Computed values

When ZnS in I-4m2 (-1.2% biaxial strain in the (001) plane) is calculated with AM05, the calculated widest DOS gap near the Fermi level E_F is 2.000 eV and the calculated gap between the highest occupied and lowest unoccupied levels is 2.000 eV. Measurements on unstrained ZnS (zincblende, F-43m) find a band gap of 3.54 eV (300 K, direct). When a neutral Nb monovacancy in NbZrHfN3 in Imm2 (pure-element reservoirs, 30-atom supercell) is calculated with DFT (r2SCAN), the energy of formation is 0.54 eV. We ran hybrid DFT (HSE06) on the (010) surface of marcasite-type OsP2 in Pnnm (14.7 Å film) and found that its calculated smallest direct gap is 1.323 eV. We ran DFT (PBEsol) on ZrHfGe2O8 in I-4m2 (remark: doubtful: it includes the strain energy of another functional's geometry) and found that its heat of formation is -2.62 eV/atom. We ran DFT (r2SCAN) on the (11-20) surface of Hf4N3 in R3m (8.0 Å film) and found that its calculated E_g is 0.00 eV. When C substituting for N (site 8 of 8) in Sn3Ge2SiN8 in Pm (6.25% C) is calculated with DFT (PBEsol), the unit-cell edge length a is 8.344 Å, the b-axis lattice constant is 3.227 Å, the c-axis lattice parameter is 8.436 Å, the mean shortest interatomic distance from the doping site is 1.834 Å and the atomic volume change ΔΩ/Ω_0 is 0.954 %. We ran revTPSS on the (100) surface of Ga2AlAsSb2 in Imm2 (8.6 Å film) and found that its calculated smallest direct gap is 0.550 eV. When H2CoO2 in C2/m is calculated with r2SCAN+rVV10, the unit-cell edge length a is 5.524 Å, the b-axis lattice constant is 3.124 Å and the c-axis lattice parameter is 4.516 Å.